* Ag4ZnIn2 [C2/m], (100) surface, 11.6 Å film: HSE06 (remark: doubtful: it includes the strain energy of another functional's geometry) surface energy γ 0.70 J m⁻²
* Ir2Ti(010) slab [Cmmm], 5.9 Å film: GGA-PBEsol surface energy γ 3.26 J m⁻²
* Al5Rh4Ru(101) slab [P4/mmm], 5.8 Å film: HSE06 (remark: doubtful: it includes the strain energy of another functional's geometry) surface energy γ 2.90 J m⁻²
* GaIn4Ti5(110) slab [P4/mmm], 6.2 Å film: PET-OMat-S (machine-learned potential) surface energy γ 1.17 J m⁻²
* La3STe2(10-10) slab [P-3m1], 11.2 Å film: GGA-PBEsol surface energy γ 1.08 J m⁻²
* AlNNbTi(11-20) slab [P-6m2], 7.5 Å film: HSE06 (remark: doubtful: it includes the strain energy of another functional's geometry) surface energy γ 2.35 J m⁻²
* Cu2CdIn2Se5 [Cm], (010) surface, 8.3 Å film: SevenNet-l3i5 (machine-learned potential) surface energy γ 0.31 J m⁻²
* Au3Ag [I4/mmm], (100) surface, 4.1 Å film: mBEEF (remark: doubtful: it includes the strain energy of another functional's geometry) surface energy γ 0.89 J m⁻²
* PbSe2Sr(110) slab [P4/mmm], 12.3 Å film: HSE06 (remark: doubtful) surface energy γ 0.18 J m⁻²
* FePd2Cu [I4/mmm], (100) surface, 9.7 Å film: EAM (force field) surface energy γ 1.67 J m⁻²
* Al2LuNi(001) slab [Cmcm], 13.5 Å film: GGA-PBEsol surface energy γ 2.01 J m⁻²
* Ir8Pd(100) slab [I4/mmm], 8.1 Å film: LDA (remark: doubtful: it includes the strain energy of another functional's geometry) surface energy γ 3.88 J m⁻²